Simulation summary

At the r2SCAN level, a Ga atom (bonded to 4 O; 3.39 Å from the defect) at interstitial H (charge -1; as a hydroxyl; nearest metals Ga at 2.4 Å, Zn at 2.6 Å, In at 2.8 Å, Zn at 3.3 Å and Zn at 3.4 Å) in low-density amorphous InGaZnO₄ (4.75 g/cm³) (remark: such values missed their lab check; a learned potential made the glass; metals trap two of the electrons, and in HSE06 such forms are almost never as stable as charge +1; includes a lasting rearrangement of the glass) shows a NQCC C_Q for Ga-71 of 17.1 MHz and a η (EFG) of 0.22.